Simulation summary

Formula; Case; Method; Remark; Result
initially bare amorphous HfO₂, with O replaced by 2 F at 7.5 per nm²; recoil ejection of HfF5 from the surface, HfF₅ kicked as a unit along the outward surface normal, shared ligands included, bound by 2 Hf-F and 4 F-Hf bonds, Hf 1.82 Å below the topmost atom, 1.19 nm² supercell, T = 0 K, one 16.5 eV recoil trajectory; r2SCAN molecular dynamics; "may be off, as the trajectory didn't conserve energy well; a learned potential made the glass"; max atomic displacement (slab atoms, at the time of HfF₅ escape) 2.14 angstrom
rearranged form of amorphous InGaZnO4 with OH, then modified (OH replaced by Cl: 5.2 per nm²); recoil ejection of GaCl from the surface, kick along the outward normal to the group GaCl as a whole with ligands that it shared with its neighbours, which has 3 Ga-O and 1 Cl-In bonds to the surface and whose Ga lies 3.27 Å below the highest atom, 1.16 nm² cell at 0 K, one trajectory after a recoil of 15.49 eV; r2SCAN molecular dynamics; a learned potential made the glass; max atomic displacement (slab atoms, at the time of GaCl escape) 1.10 angstrom